DFT results

RbKNaCuF6 [F-43m]
functional: DFT (PBEsol)
net magnetic moment μ: 0.20 μB per atom

Ti₅Se₄ [I4/m, #87], Zr_Ti center (7-fold site), 1 of 15 replaced
functional: MACE-MPA-0 (machine-learned potential)
substitutional energy: -0.01 eV

MgCdHg₃S₅ [R3m, #160], (11-20) surface plane, 6.2 Å thick film
functional: DFT (PBEsol)
EA: 4.35 eV

SrHf₃As₄ [P6₃/mmc, #194]
functional: hybrid DFT (HSE06)
mean density of states in a window of roughly ±0.4 eV centred on E_F: 0.287 states/eV per atom